Computed values

According to r²SCAN, a neutral Si$_\text{Sn}$ center in GeSi$_{2}$C$_{2}$Sn [P3m1, No. 156] (24-atom cell) has a mean outward relaxation of the nearest neighbours around the defect of -0.180 Å and a maximum atomic displacement in the host lattice of 0.231 Å.
According to r²SCAN, a neutral Cu vacancy in Cu2InGaO4 [C2/m] (32-atom cell) has a mean outward relaxation of the nearest neighbours around the defect of 0.033 Å and a maximum atomic displacement in the host lattice of 0.092 Å.
At the GGA-PBE level, a neutral Cs vacancy in CsBr [I4/mmm] (under -1.5% of biaxial strain in the (001) plane, 32-atom cell) shows a mean outward relaxation of the nearest neighbours around the defect of 0.147 Å and a maximum atomic displacement in the host lattice of 0.190 Å.
At the GGA-PBEsol level, a neutral Al vacancy (next to 3 As and 1 Sb) in Al4SbPAs2 [Pm] (32-atom cell) shows a mean outward relaxation of the nearest neighbours around the defect of -0.317 Å and a maximum atomic displacement in the host lattice of 0.814 Å.
According to GGA-PBEsol, a neutral Va$_\text{Zn}$ center in cubic spinel In$_{2}$ZnO$_{4}$ (28-atom cell) has a mean outward relaxation of the nearest neighbours around the defect of 0.158 Å and a maximum atomic displacement in the host lattice of 0.158 Å.
According to rev-vdW-DF2, a neutral Te$_\text{S}$ center (site 2 of 3) in Mo$_{2}$W$_{2}$S$_{3}$Te$_{5}$ [Pm, No. 6] (24-atom cell) has a mean outward relaxation of the nearest neighbours around the defect of 0.067 Å and a maximum atomic displacement in the host lattice of 0.068 Å.
According to GGA-PBEsol, a neutral Fe$_\text{Pt}$ center in PtCo$_{2}$Fe [Pmmm, No. 47] (32-atom cell) has a mean outward relaxation of the nearest neighbours around the defect of -0.038 Å and a maximum atomic displacement in the host lattice of 0.048 Å.
According to r²SCAN, a neutral Zr$_\text{Hf}$ center (site 1 of 2) in Hf$_{3}$ZrO$_{8}$ [P2/m, No. 10] (24-atom cell) has a mean outward relaxation of the nearest neighbours around the defect of 0.019 Å and a maximum atomic displacement in the host lattice of 0.021 Å.
At the GGA-PBE level, a neutral Pt-on-Si antisite in Pt2Si [I4/mmm] (24-atom cell) shows a mean outward relaxation of the nearest neighbours around the defect of 0.122 Å and a maximum atomic displacement in the host lattice of 0.143 Å.
According to r²SCAN, a neutral Va$_\text{Ti}$ center in B2 ZnTi [Pm$\bar{3}$m, No. 221] (32-atom cell) has a mean outward relaxation of the nearest neighbours around the defect of -0.164 Å and a maximum atomic displacement in the host lattice of 0.164 Å.
At the GGA-PBE level, a neutral Va$_\text{Cr}$ center in AlCrLa$_{2}$O$_{6}$ [R$\bar{3}$, No. 148] (40-atom cell) shows a mean outward relaxation of the nearest neighbours around the defect of 0.133 Å and a maximum atomic displacement in the host lattice of 0.348 Å.
At the GGA-PBE level, a neutral Va$_\text{Zn}$ center (site 2 of 4) in Zn$_{4}$S$_{3}$Se [P3m1, No. 156] (32-atom cell) shows a mean outward relaxation of the nearest neighbours around the defect of -0.068 Å and a maximum atomic displacement in the host lattice of 0.213 Å.
At the r²SCAN level, a neutral Nb vacancy in ZrNbF6 [Fm-3m] (32-atom cell) shows a mean outward relaxation of the nearest neighbours around the defect of 0.143 Å and a maximum atomic displacement in the host lattice of 0.143 Å.
According to GGA-PBEsol, a neutral Al vacancy in In2GaAlP4 [I-4] (32-site supercell) has a mean outward relaxation of the nearest neighbours around the defect of -0.232 Å and a maximum atomic displacement in the host lattice of 0.232 Å.
According to GGA-PBEsol, a neutral Zr$_\text{Hf}$ center in Zr$_{3}$HfN$_{4}$ [R$\bar{3}$m, No. 166] (32-atom cell) has a mean outward relaxation of the nearest neighbours around the defect of 0.031 Å and a maximum atomic displacement in the host lattice of 0.031 Å.
At the PBE+D3(BJ) level, a neutral Va$_\text{O}$ center in alpha-SnO [P4/nmm, No. 129] (under +0.5% of biaxial strain in the (001) plane, 32-atom cell) shows a mean outward relaxation of the nearest neighbours around the defect of -0.041 Å and a maximum atomic displacement in the host lattice of 0.042 Å.